Task: estimate the r2SCAN result for Sr2MgTe3 (P-3m1).
Answer: average volume per atom 33.7 Å³/atom